Calculated properties

Compound, Symmetry, System, Functional, Remark, Result
amorphous In-Zn oxide (In:Zn = 1:5), -, "Zn atom (with a share of the trapped electrons; neighbours O at 1.95, 1.96 and 2.01 Å; nearest metal In at 2.77 Å; 2.07 Å from the defect) at an O vacancy (charge 0; the missing O was bonded to 2 In and 2 Zn; nearest metals In at 1.7 Å, Zn at 1.9 Å, Zn at 2.1 Å, In at 2.9 Å and Zn at 3.2 Å)", LAK on r²SCAN geometries, such values missed their lab check; a learned potential made the glass; it may ionize in a larger cell, ⁶⁷Zn quadrupole coupling constant (C_Q) 12.2 MHz; quadrupole asymmetry parameter η 0.39
F_O in amorphous Ga-Zn oxide (Ga:Zn = 1:1), -, -, DD-PBE0, "a learned potential made the glass; not checked against measurements; some of its traps are shallow in r2SCAN, and may ionise in a larger cell", "σ[ε(+1/-1)], site-to-site 0.23 eV"
reaction Rh(C2H4)2(acac)* → Rh(C2H4)2* + acac* on Rh(211) precovered with 5.6 Al per nm², -, "1.78 nm² cell, acac: acetylacetonate", harmonic transition-state theory on rev-vdW-DF2, "this method missed its lab check on clean surfaces' barriers; it may split as it lands; may be too fast, as any rise to the separated fragments isn't counted", lg(k_fwd/s⁻¹) at 200 °C 11.7; lg(k_fwd/s⁻¹) at 300 °C 11.8; lg(k_fwd/s⁻¹) at 400 °C 11.8
Ta, Im-3m, Pd on Ta's site, PBEsol on r²SCAN geometries, not checked against measurements, Pd defect formation energy (reference: elemental bulk Pd) -0.76 eV
substrate-free film of 6 cation layers cut parallel to (0001) from a wurtzite-type ZnO crystal (P63mc), -, "2×2 cell of 36 Å², 1 O²⁻ adsorbed on the positive-polarization face and 1 O²⁻ vacancies on the negative-polarization face", r²SCAN on r²SCAN+rVV10 geometries, "not checked against measurements; unsure, as the film's gap is nearly or fully closed in r2SCAN+rVV10", "surface energy γ (mean of both faces) 1.6 J/m^2; total energy minus that of bulk wurtzite (B4, P63mc) 298.8 meV per cation; vacuum level step across the film (positive-polarization side minus negative-polarization side) 0.13 eV"
zircon (ZrSiO4), -, "defect pair of an aluminum atom occupying a silicon lattice site and a phosphorus atom occupying a silicon lattice site, Cs geometry, charge q = 0", HSE06 at r²SCAN's lattice, -, average P–O bond length over 4 bonds to the defect P 1.538 angstrom
wurtzite gallium mononitride, -, "defect pair of a fluorine atom occupying a nitrogen lattice site and a phosphorus atom occupying a nitrogen lattice site, charge +1, spin 1/2, about C1 symmetry, nucleus: F with 3 Ga at 1.99 to 2.29 Å, part of the defect, 2.53 Å from the atom with the most spin", HSE, this charge is never the stable one; in a test radical the isotropic part was over 25% off the all-electron value, isotropic ¹⁹F hyperfine coupling constant 1094 MHz; axial component b of the fluorine-19 hyperfine interaction (A∥ = a_iso + 2b) 102 MHz
"a rearranged form of bare monoclinic ZrO2(001), after adsorbing 16.8 HF per nm²", -, 1.07 nm² cell, r²SCAN+rVV10, "a rebuilt layer, which a real surface needn't reach", "mean net Bader charge before modification, lifted surface O atoms bonded to 2 added H atoms -1.26 e; mean Bader charge after the modification, lifted surface O bonded to 2 H of the added atoms -1.23 e; O–Zr bond length before modification, averaged over the intact back bonds of raised surface O bonded to 2 added H 1.992 angstrom; final mean length of the O–Zr back bonds that survive modification, for surface O lifted and bonded to 2 added H 2.247 angstrom"
polar orthorhombic (Pca21) ZrO2 with Ga on 6.25% of the cation sites and compensating vacancies on 1.56% of the O sites, -, "(001) film at -3% biaxial strain, one quasi-random Zr30Ga2O63 cell, uniform polarization reversal with oxygen crossing the cation planes, through Pbcm", r²SCAN, the same calculation in r2SCAN+rVV10 missed its lab check; real films switch at far lower fields, "intrinsic coercive field from max. dE/dP along the path, forward switching 13.0 MV/cm; Ec,int from the path's maximum slope, backward direction 10.3 MV/cm"
cubic MgO (magnesium monoxide), Fm-3m, "defect pair of a boron atom occupying a magnesium lattice site and a sodium atom occupying a magnesium lattice site, charge +1, spin 1/2, about C1 symmetry, nucleus: Na with 6 O at 2.20 to 2.28 Å, part of the defect, 2.27 Å from the atom with the most spin", HSE, the isotropic part lacks core polarization, ²³Na HFC principal value Ai (smallest in magnitude) 2.57 MHz; ²³Na A-tensor eigenvalue with the second-largest absolute value -4.81 MHz; principal component of the sodium-23 hyperfine interaction with the greatest magnitude -4.87 MHz
vacant In site near the boundary between Al2O3 and In0.5Ga0.5As(110), -, "2.6 Å into In0.5Ga0.5As from interface 2, lower (110) face of In0.5Ga0.5As against Al2O3, site bonded to 4 As", HISS, one site in one model; includes a wider rearrangement of the stack; the carrier is trapped on other atoms nearby; the defect moves or rebonds away from this site; not converged with the cell's size; a charge may be bound only by the small cell; an unsure charge correction; the same calculation in HSE06 missed its lab check, effective U for charge state -2 -0.53 eV
hydroxylated α-Al2O3(0001) (15.3 bridging OH/nm²), -, "C atom (in a molecule with no bond to the surface; bonded to H and 2 C; one of 5 alike) of intact adsorbed SiPh(OMe)3, adsorption density 0.73 nm⁻²", PBEsol ΔSCF on r²SCAN+rVV10 geometries, not checked against measurements, "core-level C 1s binding-energy shift (relative to C bonded to H and 2 C in gaseous SiPh(OMe)3, a mean over 5 such atoms) -0.46 eV"